Computed values

- monoclinic hafnium oxide [P2_1/c], magnesium-on-hafnium substitution paired with a titanium-on-hafnium substitution, N↑ − N↓ equivalent to 0 μB at q = -2 and 1 μB at q = -3: HISS (remark: the pair isn't bound at some charges; the host also self-traps holes; such values missed their lab check) vertical photoluminescence energy for hole capture at charge -3 3.41 eV, vertical hole photoionization energy of the defect in charge state -2 5.78 eV
- wurtzite gallium nitride [P6_3mc], manganese-on-gallium substitution paired with hydrogen at an interstitial site, N↑ − N↓ equivalent to 4 μB at q = +1 and 5 μB at q = 0: HISS (remark: such values missed their lab check) vertical emission energy for radiative electron capture at charge state +1 2.05 eV, vertical defect-to-conduction-band transition energy, initial charge 0 3.65 eV, vertical photoluminescence energy for hole capture at charge 0 0.41 eV, vertical hole photoionization energy of the defect in charge state +1 2.01 eV
- corundum (alumina), nitrogen-on-oxygen substitution paired with an oxygen vacancy, N↑ − N↓ equivalent to 1 μB at q = 0 and 0 μB at q = -1: HISS (remark: such values missed their lab check) vertical emission energy for radiative electron capture at charge state 0 2.35 eV, vertical defect-to-conduction-band transition energy, initial charge -1 5.80 eV, vertical photoluminescence energy for hole capture at charge -1 3.65 eV, vertical hole photoionization energy of the defect in charge state 0 7.09 eV
- hexagonal lanthanum oxide, carbon-on-oxygen substitution, net magnetization 1 μB (q = +3), 2 μB (q = +2), metastable geometry for q = +3: HSE06 (remark: one charge is never the lowest (negative U); such energies were too low in their lab check) vertical emission energy for radiative electron capture at charge state +3 2.07 eV, vertical defect-to-conduction-band transition energy, initial charge +2 4.43 eV
- β-silicon nitride, boron-on-silicon substitution paired with a carbon-on-silicon substitution, net magnetization 1 μB (q = 0), 0 μB (q = -1), metastable geometry for q = 0: HSE06 (remark: the pair isn't bound at some charges; such energies were too low in their lab check) vertical emission energy for radiative electron capture at charge state 0 4.06 eV, vertical hole photoionization energy of the defect in charge state 0 1.71 eV
- 4H-SiC [P63mc], Ge on Si's site next to Si on C's site, on the hexagonal site of Si and the quasi-cubic site of C, net spin 1 μB at charge +1 and 0 μB at charge 0: HSE06 (remark: the same atoms are lower as another defect; such energies were too low in their lab check) vertical emission energy for radiative electron capture at charge state +1 2.48 eV, vertical hole photoionization energy of the defect in charge state +1 0.66 eV
- cassiterite (tin dioxide), cobalt-on-tin substitution, N↑ − N↓ equivalent to 2 μB at q = +1 and 1 μB at q = 0: HISS (remark: the spin is unsure; a lower electronic state was found; such values missed their lab check) vertical emission energy for radiative electron capture at charge state +1 1.82 eV, vertical hole photoionization energy of the defect in charge state +1 2.23 eV
- anatase (titanium dioxide), cobalt-on-titanium substitution, net magnetization 1 μB (q = 0), 2 μB (q = -1), metastable geometry for q = -1: HISS (remark: the same atoms are lower as another defect; a lower electronic state was found; the host also self-traps holes; such values missed their lab check) vertical photoluminescence energy for hole capture at charge -1 0.47 eV, vertical hole photoionization energy of the defect in charge state 0 2.69 eV
- InGaZnO4 (IGZO) [P2/m], indium vacancy paired with hydrogen at an interstitial site, cations ordered, In site, first shell of 6 O with mean distance 2.19 Å, m_tot = 1 μB at q = +1 and 0 μB at q = 0: DD-r2SCAN (remark: one charge is never the lowest (negative U); such values missed their lab check) vertical emission energy for radiative electron capture at charge state +1 0.43 eV, vertical defect-to-conduction-band transition energy, initial charge 0 3.57 eV, vertical photoluminescence energy for hole capture at charge 0 0.51 eV, vertical hole photoionization energy of the defect in charge state +1 3.65 eV
- zinc-blende ZnS, phosphorus-on-sulfur substitution, N↑ − N↓ equivalent to 0 μB at q = +1 and 1 μB at q = 0: DD-r2SCAN (remark: a lower electronic state was found; such values missed their lab check) vertical emission energy for radiative electron capture at charge state +1 0.39 eV, vertical hole photoionization energy of the defect in charge state +1 3.54 eV
- wurtzite ZnO [P63mc], As on O's site, net spin 1 μB at charge +2 and 2 μB at charge +1, in a metastable form at charge +2: HISS (remark: one charge is never the lowest (negative U); a lower electronic state was found; such values missed their lab check) vertical emission energy for radiative electron capture at charge state +2 2.00 eV, vertical defect-to-conduction-band transition energy, initial charge +1 3.42 eV, vertical hole photoionization energy of the defect in charge state +2 1.46 eV